crystal	space group	system	functional	remark	result
intermetallic Ag2Al	Pmmn	under biaxial strain of -1.5% in the (001) plane, other dimensions fixed	PET-OMat-S (machine-learned potential)	-	E(ε) − E(0) 4.600 meV per atom; average in-plane stress (tensile positive) -2.968 GPa
Ni2Ge (nickel germanide)	P6_3/mmc	+1.6% axial strain along [11-20] at fixed cross-section	PET-OMAD-S (machine-learned potential)	-	E(ε) − E(0) 2.509 meV per atom; uniaxial stress σ (positive in tension) 4.247 GPa
intermetallic Ca2Pd3AgGa4	P-4m2	+1% biaxial strain parallel to (001)	DFT-PBEsol	doubtful	E(ε) − E(0) 0.473 meV per atom
AgAuZnSiS4	I-4	+2% biaxial strain parallel to (001)	DFT-r2SCAN	-	E(ε) − E(0) 3.461 meV per atom; average in-plane stress (tensile positive) 1.347 GPa
V5B6 (vanadium boride)	Cmmm	+2.4% biaxial strain parallel to (001)	PET-OMAD-S (machine-learned potential)	-	E(ε) − E(0) 18.08 meV per atom; average in-plane stress (tensile positive) 13.70 GPa
delafossite AgInO2	-	under +3.6% shear between [11-20] and [0001]	SevenNet-l3i5 (machine-learned potential)	-	E(ε) − E(0) 0.700 meV per atom; shearing stress (τ) 0.402 GPa
Si5Ge4Sn	Imm2	[001] axis strained uniaxially by -1.2%	DFT-PBEsol	-	E(ε) − E(0) 0.983 meV per atom; uniaxial stress σ (positive in tension) -1.107 GPa
InGa3Te2Se2	Cm	-3% uniaxial strain along [010], other dimensions held	r2SCAN+D3(BJ)	-	E(ε) − E(0) 7.253 meV per atom; uniaxial stress σ (positive in tension) -2.652 GPa
HfTiCoIn	P4mm	-1% uniaxial strain along [110]	SevenNet-l3i5 (machine-learned potential)	-	E(ε) − E(0) 0.431 meV per atom; uniaxial stress σ (positive in tension) -0.792 GPa
La4Pt2Pd2As3P	C2	under biaxial strain of +2% in the (001) plane, other dimensions fixed	MACE-MPA-0 (machine-learned potential)	-	E(ε) − E(0) 13.81 meV per atom; average in-plane stress (tensile positive) 4.638 GPa
Pb4SnSTe4	I4/mmm	-2.4% axial strain along [001] at fixed cross-section	DFT-PBEsol	-	E(ε) − E(0) 8.150 meV per atom; uniaxial stress σ (positive in tension) -3.592 GPa
ZrNiGe (zirconium nickel germanide)	Pnma	[010] axis strained uniaxially by -1%	MACE-MPA-0 (machine-learned potential)	-	E(ε) − E(0) 0.648 meV per atom; uniaxial stress σ (positive in tension) -1.317 GPa
ZrHfSe2Te2	P2/m	+3% uniaxial strain along [100], other dimensions held	rev-vdW-DF2	-	E(ε) − E(0) 2.522 meV per atom; uniaxial stress σ (positive in tension) 0.870 GPa
Rb3CoH6	Fm-3m	+2.4% biaxial strain in the (111) plane	MS2	-	E(ε) − E(0) 2.234 meV per atom; average in-plane stress (tensile positive) 1.018 GPa
WSi2 (tungsten silicide)	Pnma	under biaxial strain of +1.6% in the (001) plane, other dimensions fixed	PET-OMat-S (machine-learned potential)	-	E(ε) − E(0) 9.971 meV per atom; average in-plane stress (tensile positive) 6.691 GPa
MgGeN2	R-3m	[1-100] axis strained uniaxially by -0.5%	DFT-PBEsol	-	E(ε) − E(0) 0.384 meV per atom; uniaxial stress σ (positive in tension) -2.130 GPa
Al5BNP3As2	Pm	+1% biaxial strain parallel to (100)	DFT-r2SCAN	-	E(ε) − E(0) 2.175 meV per atom; average in-plane stress (tensile positive) 1.967 GPa
wurtzite-stannite Cu2CdGeS4	Pmn2_1	under biaxial strain of +1% in the (010) plane, other dimensions fixed	DFT-r2SCAN	-	E(ε) − E(0) 1.927 meV per atom; average in-plane stress (tensile positive) 1.719 GPa
Pb2STe	R3m	+1% biaxial strain parallel to (0001)	SevenNet-l3i5 (machine-learned potential)	-	E(ε) − E(0) 1.117 meV per atom; average in-plane stress (tensile positive) 0.574 GPa
C4F6	R-3m	under biaxial strain of +3% in the (0001) plane, other dimensions fixed	SevenNet-l3i5+D3(BJ) (machine-learned potential)	-	E(ε) − E(0) 1.738 meV per atom; average in-plane stress (tensile positive) 0.646 GPa
intermetallic V2Ru3Ir3	R-3m	under +3.6% shear between [0001] and [11-20]	MACE-MPA-0 (machine-learned potential)	-	E(ε) − E(0) 9.342 meV per atom; shearing stress (τ) 5.880 GPa
HfZrPt2Pd4	P4/mmm	-1.6% biaxial strain in the (110) plane	DFT-PBEsol	-	E(ε) − E(0) 8.466 meV per atom; average in-plane stress (tensile positive) -5.612 GPa
Nb3VO10 (niobium vanadium oxide)	P1	+0.8% biaxial strain parallel to (001)	DFT-r2SCAN	-	E(ε) − E(0) 0.786 meV per atom; average in-plane stress (tensile positive) 1.726 GPa
YSc2Hf3N6	C2/m	+3% biaxial strain in the (010) plane, other dimensions held	PET-OMAD-S (machine-learned potential)	-	E(ε) − E(0) 34.51 meV per atom; average in-plane stress (tensile positive) 14.59 GPa